Computed values

compound & case & method & remark & result \\
\hline
removal of one chlorine atom from an isolated WF$_{4}$Cl$_{2}$ molecule to leave WF$_{4}$Cl & - & PBE0-D3(BJ)//ωB97X-D3(BJ) & not checked against measurements & bond dissociation energy at 0 K 2.96 eV \\
polar orthorhombic HfO$_{2}$ (space group 29) with cation-site Mg at 3.12% and compensating O vacancies on 1.56% of the O sublattice & (111) film, 0% biaxial strain, Hf$_{31}$MgO$_{63}$ SQS cell, homogeneous polarization switching via the tetragonal phase & LDA & the same calculation in r2SCAN+rVV10 missed its lab check; the tetragonal structure is distorted; real films switch at far lower fields & E$_{c}$ (intrinsic, max. path slope, forward) 16.4 MV/cm; intrinsic switching field from the maximum slope of the energy path, backward 15.1 MV/cm \\
gaseous TiCl3(acac)⁻ & doublet, anion of: (acetylacetonato)trichlorotitanium & ωB97X-D3(BJ) & - & max. Hirshfeld spin on any one Cl atom 0.04; Hirshfeld spin population on the acetylacetonato ligand 0.04 \\
amorphous SiO$_{2}$ with 4.1 OH groups/nm² & C atom (in C5H15N2Si; bonded to 3 H and N; one of 4 alike) of the adsorbed product of the step O-H* + SiMe2(NMe2)2 → O-SiMe(NMe2)2* + CH4, 0.69 nm⁻² coverage & r2SCAN ΔSCF on r2SCAN+rVV10 geometries & its lab check passed, but had no case like this; one small patch, and a learned potential made the glass; the surface is metastable, as it has a lower form; the product may have lower forms & C 1s binding energy (referenced to the vacuum level of the adsorbate-free surface, calibrated to one measured line) 290.95 eV \\